- Ta₂LaO₅N (space group Pc, #7): r2SCAN effective electron mass at 6° to the a* axis 0.59 m_0, effective mass of electrons at an angle of 6° to the crystallographic c axis 1.6 m_0, electron effective mass me* along the b direction 6.1 m_0
- MoO3 (space group Cmcm): r2SCAN+rVV10 me* along a 0.17 m_0, me* along c 0.21 m_0
- Ba2Cu3MgF14 (space group P-1): r2SCAN me* along a 8.0 m_0
- NpLaK₂S₄ (space group P2/m, #10): r2SCAN+rVV10 electron effective mass me* along the b direction 0.71 m_0, effective electron mass at 2° to the a* axis 0.75 m_0, effective mass of electrons at an angle of 2° to the crystallographic c axis 0.85 m_0